{"formula": "GeSSe", "case": "nanosheet", "xc": "HSE03", "remark": "doubtful: the step to a band edge, which was taken from another method's bands, may not hold here", "VBM depth below vacuum [eV]": 6.2}
{"formula": "HfTiSe4", "case": "sheet, +4% uniaxial strain along a shortest lattice vector", "xc": "PW91+SOC", "calculated bandgap [eV]": 0.0}
{"formula": "trigonal Cd₆S₃Se₂Te", "sg": "P31m", "case": "+3% axial strain in the [11̄00] direction", "xc": "PBE", "E(ε) − E(0) [meV/atom]": 3.134, "longitudinal stress in uniaxial tension (+) or compression (−) [GPa]": 1.229}
{"formula": "C15 LuAl₂", "xc": "r²SCAN", "polycrystalline Poisson's ratio ν (Hill average)": 0.189, "longitudinal acoustic velocity (polycrystalline average) [km s⁻¹]": 5.300, "transverse wave speed c_T in a polycrystalline solid [km s⁻¹]": 3.284, "Debye temperature from elastic constants [K]": 403.7, "experiment": "Debye temperature = 384 K (MgCu2 type, calorimetric, specific heat)"}
{"formula": "monoclinic HfZr₂TiO₈", "sg": "Pm", "case": "+1% axial strain in the [001] direction", "xc": "PBEsol", "average volume per atom [Å^3/atom]": 20}
{"formula": "1T-HfS₂", "case": "+0.8% (0001) biaxial strain", "xc": "GW (G0W0@LDA)", "calculated lowest direct band-gap energy E_dir [eV]": 2.861}
{"formula": "La2ZnO4", "sg": "Cmce", "xc": "SCAN", "remark": "doubtful: it includes the strain energy of another functional's geometry", "formation energy from the elements [eV/atom]": -3.1}
{"formula": "rhombohedral Au₄Zn", "sg": "R3̄m", "case": "-2.4% (0001) biaxial strain", "xc": "PBE", "average in-plane stress (σ_xx + σ_yy)/2 (tensile > 0) [GPa]": -5.469}
{"formula": "Mg3HgO4", "sg": "P2/m", "xc": "SevenNet-0 (machine-learned potential)", "average volume per atom [Å^3/atom]": 11}
{"formula": "trigonal ZrW₂MoN₄", "sg": "P3m1", "case": "+2% axial strain in the [112̄0] direction", "xc": "r²SCAN", "a-axis length [angstrom]": 2.896, "length of lattice vector c [angstrom]": 11.60, "crystal density [g cm⁻³]": 11.88, "mean distance to the closest neighbouring atom [angstrom]": 2.184, "minimum distance from W to its nearest neighbors [angstrom]": 2.165, "maximum distance from W to its first-shell neighbors [angstrom]": 2.215}
{"formula": "trigonal K₃Cl₂Br", "sg": "P3̄m1", "case": "+1% (0001) biaxial strain", "xc": "PBE", "a-axis length [angstrom]": 5.502, "length of lattice vector c [angstrom]": 6.786, "crystal density [g cm⁻³]": 2.502, "mean distance to the closest neighbouring atom [angstrom]": 3.310, "minimum distance from Br to its nearest neighbors [angstrom]": 3.393, "maximum distance from Br to its first-shell neighbors [angstrom]": 3.400}
{"formula": "hexagonal Li₂InPb", "sg": "P6₃/mmc", "xc": "r²SCAN", "calculated bandgap [eV]": 0.0}